{"compound": "CNbTi", "space_group": "#156", "method": "PBE", "average DOS within approximately ±0.2 eV of the Fermi level [states/eV per atom]": 1.019, "average Fermi velocity [10⁵ m/s]": 2.496}
{"compound": "Na2NbO6Ta", "space_group": "#146", "system": "+2.25% shear strain between [1-100] and [0001]", "method": "PBE0@PBE", "remark": "doubtful: the k-points may have missed a band edge, or a crossing of bands", "calculated energy band gap [eV]": 7.02}
{"compound": "CdBr2", "system": "sheet, on the lattice of CdCl2", "method": "r²SCAN", "valence band maximum below the vacuum level [eV]": 7.37}
{"compound": "WTe2", "system": "sheet", "method": "PBEsol", "electron affinity [eV]": 3.54}